Simulation summary

HSE06+D3 predicts that (NO2)7Pd(NO)(PF6)8 in Pm, no. 6 has a calculated band gap of 2.67 eV. r²SCAN gives the lead zirconium technetium oxide Pb2ZrTcO6 in P21/c, no. 14 a density of 8.67 g/cm³, an energy above competing phases of 24 meV/atom and a cohesive energy of 5.57 eV/atom. r²SCAN predicts that the silver iridium oxide AgIrO2 in R-3m, no. 166 has a shear modulus of 34 GPa and a Young's modulus of 97 GPa. r²SCAN+rVV10 gives the (1 0 0) surface of WO(P2O7) in C2/m, no. 12 a surface energy of 0.15 J/m2.